DFT results

When Mg2Cd3SSe4 (#160) is calculated with r²SCAN, the static dielectric constant ε_0 is 8.
When Ni3Ga2In (P4/mmm) is calculated with r²SCAN, the DOS within ~0.4 eV of E_F is 0.408 states/eV per atom and the highest Gamma-point phonon wavenumber of the calculated cell is 245.6 cm⁻¹.
When Mo4Ir3Pt (#42) is calculated with HSE06, the calculated bandgap energy is 0.0 eV.
When LaAuInGa2 (Imm2) is calculated with PET-OMAD-S (machine-learned potential), the mean atomic volume is 22 Å3/atom.
We ran HSE06 on Zr2Zn (I4/mmm) and found that its calculated bandgap energy is 0.0 eV.
When ZrPd3B (#221) is calculated with rSCAN, the mean atomic volume is 15 Å3/atom.
We ran PBEsol on NbP (#62) (in the WP lattice) and found that its lowest Γ-point phonon frequency excluding acoustic modes (imaginary reported as negative) is 149.1 cm⁻¹.
We ran r²SCAN on La2Ti4CoIr3 (Amm2) and found that its mean atomic volume is 19 Å3/atom.
When CoNiAl2 (#8) (in the PtNiAl2 lattice) is calculated with TPSS, the DOS within ~0.2 eV of E_F is 0.743 states/eV per atom, the mean Fermi speed is 2.774 10⁵ m/s, the spin polarization near the Fermi level is -37.86 % and the maximum atom-resolved spin moment is 0.693 μB.
When NaK2OCl (#127) is calculated with PBEsol, the c33 is 59.71 GPa, the c44 is 12.70 GPa, the VRH Poisson's ratio is 0.238, the polycrystalline longitudinal sound velocity is 4.617 km s⁻¹, the polycrystalline transverse sound velocity is 2.706 km s⁻¹ and the Debye temperature Θ_D from the average sound velocity is 310.6 K.
We ran r2SCAN+rVV10 on MnBeZn2O4 (#121) and found that its calculated bandgap energy is 0.6 eV.
When Pt2AuZn (Pmm2) is calculated with PBEsol, the DOS within ~0.2 eV of E_F is 0.439 states/eV per atom, the mean Fermi speed is 5.956 10⁵ m/s, the Voigt–Reuss–Hill shear modulus is 45.12 GPa, the modulus of elasticity (Hill average) is 126.2 GPa, the unscreened plasma energy averaged over polarisation directions is 5.778 eV and the mean ρ_0 × λ over crystal directions is 10.87 10⁻¹⁶ Ω m².
When La2C2N4ClF (#6) is calculated with PET-MAD-S 1.6 (machine-learned potential), the E_form is -1.7 eV per atom.
When FrCsAgAlCl6 (#216) is calculated with PBEsol+SOC, the m_e* is 0.30 m0.
When HfZnGa2 (#123) is calculated with LDA, the K_0 is 127 GPa.
We ran PBEsol on MoVC (I-42d) and found that its E_form is -0.3 eV per atom.
When Hf2B (#166) is calculated with PBEsol (remark: without LO-TO splitting), the highest-frequency Γ mode without LO–TO splitting is 804 cm⁻¹.
We ran AM05 on Ge3Pb11 (#160) (remark: doubtful: it includes the strain energy of another functional's geometry) and found that its E_form is 0.3 eV per atom.
We ran SevenNet-l3i5 (machine-learned potential) on CaMgRh2C2 (Fmmm) and found that its E_form is 0.1 eV per atom.
When NaLi2BrI2 (#139) (under 1 GPa) is calculated with r2SCAN+D3(BJ), the mean atomic volume is 25 Å3/atom.
We ran HSE06 on Al3BP3Sb (#156) (remark: without LO-TO splitting) and found that its highest-frequency Γ mode without LO–TO splitting is 570 cm⁻¹.
We ran MACE-MPA-0 (machine-learned potential) on LaZrNi4Ga2 (#187) and found that its Voigt–Reuss–Hill shear modulus is 42.27 GPa, its modulus of elasticity (Hill average) is 111.0 GPa, its c11 is 191.5 GPa, its c12 is 85.75 GPa, its c13 is 70.64 GPa and its c33 is 103.3 GPa.
When PbCr2O6 (#162) is calculated with HSE12s, the DOS within ~0.2 eV of E_F is 0.198 states/eV per atom, the spin polarization near the Fermi level is 56.07 % and the maximum atom-resolved spin moment is 1.701 μB.
When ZnSbSe2S (P-1) is calculated with rVV10, the Voigt–Reuss–Hill shear modulus is 10.66 GPa, the modulus of elasticity (Hill average) is 28.75 GPa and the VRH Poisson's ratio is 0.349.